Formula & Case & Method & Remark & Result \\
\hline
dissociation of adsorbed CH3NC(CH3)(O)NCH3 into adsorbed N,N'-dimethylacetamidinate and O on Cu(111) & Me-amd: N,N'-dimethylacetamidinate & r2SCAN+rVV10//rev-vdW-DF2 & the same calculation in rev-vdW-DF2 missed its lab check & E_TS − E_IS, with the adsorbed reactant as initial state 0.14 eV \\
elementary step NH3* → NH2* + H* on O-covered Ru(0001) with 11.8 preadsorbed O atoms per nm² & 1.02 nm² cell & RPBE//rev-vdW-DF2 & - & E_TS − E_IS, with the adsorbed reactant as initial state 2.03 eV; E_TS − E(separately adsorbed products) 0.49 eV; coverage-induced shift of the transition-state energy from its clean-surface value, both relative to the gas phase 0.24 eV \\
elementary step MoCl5* → MoCl4* + Cl* on Zn-covered Mo(110) with 14.3 preadsorbed Zn atoms per nm² & 1.12 nm² cell & optB88-vdW//rev-vdW-DF2 & the same calculation in rev-vdW-DF2 missed its lab check on clean surfaces' barriers & E_TS − E_IS, with the adsorbed reactant as initial state 0.12 eV; transition-state level on the energy profile, with the gas-phase reactant as zero -2.75 eV \\
the reaction SiHF2* → SiF2* + H* on Ir(111) & - & optB88-vdW//rev-vdW-DF2 & the same calculation in rev-vdW-DF2 missed its lab check; the saddle is mainly another motion than the bond's breaking & E_TS − E_IS, with the adsorbed reactant as initial state 0.07 eV \\
*AlH3F → *AlH3 + *F on the Al/Ir-terminated IrAl(110) facet & - & r2SCAN+rVV10//rev-vdW-DF2 & the same calculation in rev-vdW-DF2 missed its lab check & E_TS − E_IS, with the adsorbed reactant as initial state 1.32 eV \\
RhCl(PF3)* dissociation into RhCl* and PF3* on the Al/Rh-terminated RhAl(110) surface & - & optB88-vdW//rev-vdW-DF2 & the same calculation in rev-vdW-DF2 missed its lab check & E_TS − E_IS, with the adsorbed reactant as initial state 0.81 eV \\
the reaction Sc(Me-amd)* → Sc* + Me-amd* on Al/Sc-terminated Al3Sc(111) & Me-amd: N,N'-dimethylacetamidinate & r2SCAN+rVV10//rev-vdW-DF2 & the same calculation in rev-vdW-DF2 missed its lab check & E_TS − E_IS, with the adsorbed reactant as initial state 2.05 eV \\
the reaction Rh(acac)(CO)2* → Rh(CH3C(O)CHC(CH2)O)(CO)2* + H* on Rh(111) precovered with 5.1 H per nm² & 1.57 nm² cell, acac: acetylacetonate & optB88-vdW//rev-vdW-DF2 & the same calculation in rev-vdW-DF2 missed its lab check on clean surfaces' barriers & E_TS − E_IS, with the adsorbed reactant as initial state 0.48 eV; transition-state level on the energy profile, with the gas-phase reactant as zero -2.73 eV; coverage-induced shift of the transition-state energy from its clean-surface value, both relative to the gas phase 0.11 eV \\
H atom transfer from adsorbed CH2NH2 to the Si-terminated NiSi2(111) surface, leaving CHNH2* & - & optB88-vdW//rev-vdW-DF2 & the same calculation in rev-vdW-DF2 missed its lab check & E_TS − E_IS, with the adsorbed reactant as initial state 1.30 eV \\
conversion of adsorbed Mo(NH3)Br2 to adsorbed Mo(HBr)(NH2)Br on Mo/N-terminated β-Mo2N(001) & - & rev-vdW-DF2 & this method missed its lab check & E_TS − E_IS, with the adsorbed reactant as initial state 1.77 eV \\
the reaction Ni(CH2CHCH2)(Cp)* → Ni(Cp)* + CH2CHCH2* on Ni/Si-terminated NiSi(111) precovered with 2.6 Si per nm² & 1.16 nm² cell & RPBE//rev-vdW-DF2 & - & E_TS − E_IS, with the adsorbed reactant as initial state 0.39 eV; transition-state level on the energy profile, with the gas-phase reactant as zero -0.05 eV \\
*CHNH → *CNH + *H on the Al/Ni-terminated NiAl(110) facet & - & r2SCAN+rVV10//rev-vdW-DF2 & the same calculation in rev-vdW-DF2 missed its lab check & E_TS − E_IS, with the adsorbed reactant as initial state 1.00 eV \\
*CHNH2 → *CNH2 + *H on the Hf/N-terminated HfN(100) facet & - & rev-vdW-DF2 & this method missed its lab check; the program warned about an electronic state & E_TS − E_IS, with the adsorbed reactant as initial state 1.16 eV \\
CH2CH* dissociation into CH2* and CH* on the Co/Si-terminated CoSi(100) surface & - & RPBE//rev-vdW-DF2 & - & E_TS − E_IS, with the adsorbed reactant as initial state 1.65 eV \\
elementary step *CoH → *Co + *H on Co(0001) & - & optB88-vdW//rev-vdW-DF2 & the same calculation in rev-vdW-DF2 missed its lab check; the saddle is mainly another motion than the bond's breaking & E_TS − E_IS, with the adsorbed reactant as initial state 0.04 eV \\
elementary step CH3C* → CH3* + C* on NbSi2(10-12) with Si termination & - & optB88-vdW//rev-vdW-DF2 & the same calculation in rev-vdW-DF2 missed its lab check; the surface itself rearranges & E_TS − E_IS, with the adsorbed reactant as initial state 2.14 eV \\
*Al(CH3)2Cl2 → *Al(CH3)2Cl + *Cl on the Al/Co-terminated CoAl(110) facet & - & optB88-vdW//rev-vdW-DF2 & the same calculation in rev-vdW-DF2 missed its lab check; a bond is so stretched that an adsorbate may be little more than its pieces; a pose with a barely broken bond is lower & E_TS − E_IS, with the adsorbed reactant as initial state 0.21 eV \\
cleavage of surface-bound HBr into adsorbed Br and H atoms on the Al-terminated (110) facet of γ-TiAl & - & optB88-vdW//rev-vdW-DF2 & the same calculation in rev-vdW-DF2 missed its lab check & E_TS − E_IS, with the adsorbed reactant as initial state 0.02 eV; transition-state level on the energy profile, with the gas-phase reactant as zero -0.29 eV \\
dissociation of adsorbed CH3NH2 into adsorbed CH3NH and adsorbed H on the Ru/Si-terminated (110) surface of CsCl-type RuSi & - & RPBE//rev-vdW-DF2 & - & E_TS − E_IS, with the adsorbed reactant as initial state 1.31 eV; transition-state level on the energy profile, with the gas-phase reactant as zero 0.80 eV \\
elementary step TiBr2* → TiBr* + Br* on the Si-terminated (210) surface of TiSi (cell with b < c < a) & - & r2SCAN+rVV10//rev-vdW-DF2 & the same calculation in rev-vdW-DF2 missed its lab check; the saddle has no imaginary mode on a rigid slab; the top lies below the separated reactants or products & E_TS − E_IS, with the adsorbed reactant as initial state 0.88 eV \\
H atom transfer from adsorbed CH3CN to the Si-terminated CoSi2(111) surface, leaving CH2CN* & - & rev-vdW-DF2 & this method missed its lab check & E_TS − E_IS, with the adsorbed reactant as initial state 1.47 eV; transition-state level on the energy profile, with the gas-phase reactant as zero 0.22 eV \\
the reaction Ru(cyclo[C(CHCH3)CHCHCHCH])* → Ru* + cyclo[C(CHCH3)CHCHCHCH]* on Al-terminated RuAl(100) precovered with 7.4 Al per nm² & 1.07 nm² cell & rev-vdW-DF2 & this method missed its lab check on clean surfaces' barriers; a lower path, on which other bonds change too, may exist; only an estimate, as no saddle converged & E_TS − E_IS, with the adsorbed reactant as initial state 2.09 eV \\
the reaction CH2CHCHC* → CHCHCHC* + H* on Al-terminated θ-CuAl2(001) & - & r2SCAN+rVV10//rev-vdW-DF2 & the same calculation in rev-vdW-DF2 missed its lab check & E_TS − E_IS, with the adsorbed reactant as initial state 1.53 eV \\
*CH3NH → *CH2NH + *H on the Si/Ti-terminated Ti5Si3(0001) facet & - & optB88-vdW//rev-vdW-DF2 & the same calculation in rev-vdW-DF2 missed its lab check; the program warned about an electronic state & E_TS − E_IS, with the adsorbed reactant as initial state 0.86 eV \\
surface decomposition of CH2NH* to CH2N* + H* on the Si termination of tetragonal-phase WSi2(112) & - & optB88-vdW//rev-vdW-DF2 & the same calculation in rev-vdW-DF2 missed its lab check & E_TS − E_IS, with the adsorbed reactant as initial state 1.21 eV; transition-state level on the energy profile, with the gas-phase reactant as zero -0.62 eV \\
Ti(CH2)(CH3)* dissociation into Ti(CH3)* and CH2* on the N/Ti-terminated TiN(100) surface & - & RPBE//rev-vdW-DF2 & - & E_TS − E_IS, with the adsorbed reactant as initial state 2.21 eV \\
the reaction SiH3OC(CH3)(CHC(CH3)(O))* → SiH2OC(CH3)(CHC(CH3)(O))* + H* on Pt(111) & - & rev-vdW-DF2 & this method missed its lab check; a lower, chelated state may have been missed; it probably has a faster way to split; the saddle is mainly another motion than the bond's breaking & E_TS − E_IS, with the adsorbed reactant as initial state 0.00 eV \\
reaction SiC* → C* + Si* on Ni-terminated δ-Ni2Si(100) (axes b < a < c) & - & RPBE//rev-vdW-DF2 & the surface itself rearranges & E_TS − E_IS, with the adsorbed reactant as initial state 0.33 eV \\
SiFCH3(a) → CH3(a) + SiF(a) at the Si-terminated Mo3Si(110) surface & - & optB88-vdW//rev-vdW-DF2 & the same calculation in rev-vdW-DF2 missed its lab check & E_TS − E_IS, with the adsorbed reactant as initial state 1.11 eV \\
the reaction Al(CH3CH(CH2)CH3)(CH3CH(CH3)O)* → Al(CH3CH(CH3)O)* + CH3CH(CH2)CH3* on Al-terminated Al3Ti(110) & - & optB88-vdW//rev-vdW-DF2 & the same calculation in rev-vdW-DF2 missed its lab check & E_TS − E_IS, with the adsorbed reactant as initial state 1.03 eV \\
splitting of CH2C(O)CHC(CH2)O* into co-products CH2C(CH)O* and CH2CO* on the (111) face of nickel & - & rev-vdW-DF2 & this method missed its lab check & E_TS − E_IS, with the adsorbed reactant as initial state 1.13 eV \\
MoSi2(10-11) surface reaction CH3F* → CH3* + F* (hexagonal crystal structure, Si-terminated slab) & - & r2SCAN+rVV10//rev-vdW-DF2 & the same calculation in rev-vdW-DF2 missed its lab check & E_TS − E_IS, with the adsorbed reactant as initial state 0.71 eV; transition-state level on the energy profile, with the gas-phase reactant as zero 0.45 eV \\